Computed values

crystal  symmetry  system  functional  remark  result
Mg0.75Cu0.25O  Fm-3m  chemically disordered alloy  DFT (r2SCAN)  -  ΔEf -2.36 eV/atom
CsOsP  P4/nmm  -  r2SCAN+rVV10  -  density of states at the Fermi level with spin-orbit coupling 0.43 per eV per atom
ZnMgY(10-10) slab  P-62m  top layer Zn, then Y and, on the other side, top layer Mg, then ZnMgY  DFT (r2SCAN)  -  average surface energy 1.25 J m-2; average isotropic surface stress (positive = tensile) 0.6 N/m
Zn0.867Pb0.133S  F-43m  chemically disordered alloy  DFT (r2SCAN)  -  enthalpy of mixing 46.8 meV per atom; enthalpic interaction parameter 0.810 eV per shared site; volumetric mass density 4.60 g cm⁻³; excess volume relative to Vegard's law -1.8 %
Bi2Ba3Se6  C2/m  missing Bi atom, Wyckoff site 4i, x = 0.37, y = 0, z = 0.45  hybrid DFT (HSE06)  -  (+/-) transition level above the valence band 0.75 eV; (+/-) transition level below the conduction band 0.48 eV; (-/3-) transition level above the valence band 1.11 eV; (-/3-) transition level below the conduction band 0.12 eV
MgO (magnesium oxide)  -  complex of O-site N and O-site N  PBE0  -  (3+/2+) triple donor level above the valence band 1.73 eV; (2+/-) transition level above the valence band 2.69 eV; (-/2-) double acceptor level above the valence band 3.80 eV
β-Si3N4  P63/m  vacancy of N next to interstitial H  hybrid DFT (HSE06)  -  association energy for v_{N}⁺ + H_{i}⁺ -> (v_{N}-H_{i})²⁺ (energy released on pairing) 0.18 eV; association energy for v_{N}⁻ + H_{i}⁻ -> (v_{N}-H_{i})²⁻ (energy released on pairing) 1.12 eV; association energy for v_{N}²⁻ + H_{i}⁻ -> (v_{N}-H_{i})³⁻ (energy released on pairing) 0.50 eV
CdTe (cadmium telluride)  -  complex of a missing Te atom and Te-site Cl  hybrid DFT (HSE06)  the host may rearrange around Cl_Te–v_Te(+1)  association energy for EF = Ev + Eg/2 (energy released on pairing) -0.39 eV; association energy for neutral pair from neutral constituents (energy released on pairing) 0.36 eV
Cd2B2O5 (cadmium pyroborate)  P-1  Cd-site Li, Wyckoff site 2i, x = 0.23, y = 0.35, z = 0.09  hybrid DFT (HSE06)  further charges may be stable  (0/-) acceptor level above the valence band 0.78 eV; (0/-) acceptor level below the conduction band 3.57 eV
CeKSiS4(010) slab  P2_1/m  top layer a half layer of S, then KCeSiS2, from the bulk band edges  r2SCAN+rVV10  -  ionization potential (IP) 4.85 eV
ordered CdSe0.5S0.5(10-10) slab  P3m1  top layer CdSe, then CdS, from the bulk band edges  hybrid DFT (HSE06)  -  ionization potential (IP) 6.44 eV
ordered Mg0.125Zn0.875Se  F-43m  missing Se atom, Wyckoff 16e, fractional coordinates (0.63, 0.63, 0.63), defect formation energy minimized over allowed chemical potentials  r2SCAN with HSE06 band edges  further charges may be stable  formation energy (charge +2, Fermi level at VBM) -0.76 eV; formation energy (charge +1, Fermi level at VBM) 1.21 eV; formation energy (charge 0, Fermi level at VBM) 2.33 eV